## cubic yttrium oxide, (O_i–Al_Y) defect complex, charge -2, C1 symmetry, local vibrational mode: the highest of 5, shared by the defect's O and Al
r²SCAN results
remark: its lab check passed, but had no case like this
ν_harm: 787 cm^-1
¹⁸O-labelled mode wavenumber in the harmonic approximation (label replacing the ¹⁶O of the defect): 757 cm^-1

## (2,4-dimethylpentadienyl)(ethylcyclopentadienyl)ruthenium adsorbed on bare β-Mo2N(001), molecular adsorbate, areal density 0.69 nm⁻²
r2SCAN+rVV10 results
remark: this method missed its lab check; partly dissociated, with a bond stretched by over 18%; the surface is metastable, as it has a lower form
adsorption energy (negative if bound): -3.81 eV

## substitutional Pd on the Ta site in amorphous Ru37Ta37N26, mean across local environments, one per site
r²SCAN results
remark: not checked against measurements; a learned potential made the glass; only 2 sites gave a value
substitution energy relative to bulk Pd and bulk Ta: 2.00 eV

## Ge-H cleavage reaction between F⁻(aq) and the Ge(SiH3)3-H cluster model of SiGe, 3 additional explicit water molecules, 1 M etchant, direct pathway without adduct formation
ωB97M-V/SMD//B3LYP-D4 results
remark: this method missed its lab check; a lower path may exist; ωB97M-V's barriers for Ge and SiGe are far above those from measured etch rates
gas-phase electronic contribution to the activation free energy at 25 °C: 80.2 kJ/mol
continuum solvation component of the Gibbs free energy barrier at 25 °C: 50.8 kJ/mol
zero-point vibrational energy (ZPVE) contribution to the Gibbs energy of activation at 25 °C: -3.1 kJ/mol
thermal enthalpy contribution to ΔG‡ at 25 °C: -0.3 kJ/mol

## 4H-silicon carbide, (Sc_Si–Mg_Si) defect complex, 4H polytype, charge -1, Cs symmetry, atom: the defect's Mg, with 4 C as neighbours
r²SCAN results
remark: the ground state's spin is unsure
on-site IFC along the stiffest principal axis (rest of the lattice fixed): 15.5 eV/Å²
on-site force constant along the intermediate principal axis (all other atoms fixed): 12.8 eV/Å²
on-site force constant along the softest direction (all other atoms fixed): 11.0 eV/Å²

## cubic tantalum in Im-3m, substitutional W (Ta site) at the mixed-character 1/2⟨111⟩ dislocation with 71° between line and Burgers vector, 1/2⟨111⟩(110) slip system, dislocation line along ⟨111⟩, one defect every 8.5 Å along the dislocation
PBEsol results
W nearest-neighbour distance in bulk: 2.80 Å
Löwdin charge of W in the bulk: 0.12 e

## bare (111)-oriented iridium surface, surface Ir atom (bonded to 9 Ir, and to O of the adsorbate; 0.1 Å above the adsorbate-free surface's top heavy atom; one of 3 alike) beside the adsorbed product of the step OMe* → O* + CH3* (earlier: OMe is adsorbed alone), adsorbed at a surface density of 0.98 × 10¹⁴ per cm²
r2SCAN on r2SCAN+rVV10 geometries results
remark: the product may have lower forms
atoms-in-molecules (AIM) charge on Ir in the ground state: 0.19 e
QTAIM charge of Ir in the presence of the core hole, including the hole's charge: 0.03 e

## In in place of one Al atom 2.9 Å below the Al-terminated NiAl(100) surface
rev-vdW-DF2 results
h_In above the clean-surface top atomic plane: -2.79 Å
off-center displacement of In: 0.06 Å
shortest d(In–Ni): 2.61 Å
shortest d(In–Al): 2.89 Å
In Bader charge: 0.14 e
maximum displacement of the host atoms: 0.18 Å